First-principles data

formula, case, method, remark, result
"I-doped ZnSe (F-43m, 6.9×10²⁰ cm⁻³, 3.12% of Se sites substituted)", "periodic dopants in charge state q = 0, undoped lattice parameters from r2SCAN", r²SCAN, not checked against measurements, (E_F − E_CBM)_SOC − (E_F − E_CBM)_noSOC for the rigid-band pristine host with the same number of electrons 0.002 eV
the reaction CH2C(O)CHC(CH)O* → CH2CCHC(CH)O* + O* on Al/Ru-terminated RuAl(110), -, rev-vdW-DF2, -, length of the breaking C-O bond in the transition state 1.91 Å; modulus of the imaginary harmonic frequency of the transition structure on a rigid slab 422 cm-1; q_Bader(ads) at the TS -2.44 e; ZPE correction to the forward barrier -0.09 eV
reactant complex of the gas-phase abstraction Cu(acac)2 + Cl → Cu(CH3C(O)CHC(CH2)O)(acac) + HCl, triplet; acac: acetylacetonate, ωB97X-D3(BJ), -, "ΔS(298 K, 1 bar) relative to separated reactants -113.6 J/(mol K); internuclear distance R(Cu–Cl) of the additional bond between the two reactant fragments 2.73 Å; order of the additional copper-chlorine bond between the two reacting species from Mayer analysis 0.20; internuclear distance R(C–Cl) of the additional bond between the two reactant fragments 2.46 Å; order of the additional carbon-chlorine bond between the two reacting species from Mayer analysis 0.44; q_Hirshfeld (first reactant fragment) 0.30 e"
amorphous ternary oxide containing gallium and zinc in a mole ratio of 1 to 2, "O atom (bonded to 2 Ga and 1 Zn; 3.12 Å from the defect) at an O vacancy holding one H (charge -1; as H on metal; the missing O was bonded to 1 Ga and 3 Zn; nearest metals Zn at 1.3 Å, Ga at 1.7 Å, Zn at 2.0 Å, Zn at 2.1 Å and Zn at 3.2 Å)", LAK on r²SCAN geometries, "such values missed their lab check; a learned potential made the glass; it may ionize in a larger cell; metals trap two of the electrons, and in HSE06 such forms are almost never as stable as charge +1", ¹⁷O quadrupolar coupling constant C_Q -3.50 MHz
reaction Cu(P(CH3)3)(acac)* → Cu(acac)* + P(CH3)3* on Al-terminated θ-CuAl2(001) precovered with 5.5 CH3 per nm², "1.83 nm² cell, acac: acetylacetonate", optB88-vdW//rev-vdW-DF2, "the same calculation in rev-vdW-DF2 missed its lab check on clean surfaces' barriers; the saddle has no imaginary mode on a rigid slab; the surface itself rearranges; the layer rearranges into a higher form than its reference, and a lower one may exist; further bonds break past the saddle", transition-state energy referenced to the vapour-phase reactant -1.61 eV
O vacancy near the interface of SiO2 on Si3N4 (model 2), "z = 3.2 Å into a-SiO2 (z = 0 at interface 1), bonding neighbors: 2 Si", HSE, one site in one model; this method missed its lab check, "ε_vert(0→-1) − E_VBM(a-Si3N4) 5.02 eV; reorganization energy in the final charge state, q = 0 → -1 1.00 eV; ε_vert(-1→0) − E_VBM(a-Si3N4) 2.41 eV; reorganization energy in the final charge state, q = -1 → 0 1.62 eV; mass-weighted atomic displacement on charge capture or emission, ΔQ (0/-1) 4.0 amu^½ Å"
interstitial O near the interface of SiO2 on Si0.75Ge0.25(001) strained to Si, "3.7 Å into the amorphous SiO2 from interface 2, bonded to 1 O + 1 Si at charge 0, bonded to 2 Si at charge -2", HSE, one site in one model; one charge is only metastable; its depth differs with its charge; this method missed its lab check, "energy of the 0/-1 transition level relative to the valence-band edge of Si0.75Ge0.25 -0.14 eV; conduction band minimum of Si0.75Ge0.25 minus the (0/-1) charge transition level 1.05 eV; trap energy E_T − E_V for the 0/-1 transition, with respect to the a-SiO2 valence band 4.03 eV; energy from the 0/-1 transition level up to the amorphous SiO2 CBM 3.44 eV"
gas-phase ligand exchange PtH(CH3)2Cp + SiH4 → PtH2(CH3)Cp + SiH3CH3, -, ωB97M-V//ωB97X-D3(BJ), -, Eckart tunneling correction factor for the highest transition state at 100 °C 1.1; Eckart tunneling correction factor for the highest transition state at 200 °C 1.1; Eckart tunneling correction factor for the highest transition state at 300 °C 1; Eckart tunneling correction factor for the highest transition state at 400 °C 1